Calculated properties

G0W0@ωB97X-D3(BJ)//ωB97X-D3(BJ) run on gaseous GeFI3, name: fluorotriiodogermane (remark: not checked against measurements) finished: binding energy of occupied level 9 counted down from the HOMO, degenerate levels counted once = 21.7 eV, binding energy of occupied level 10 counted down from the HOMO, degenerate levels counted once = 22.8 eV, binding energy of occupied level 11 counted down from the HOMO, degenerate levels counted once = 36.2 eV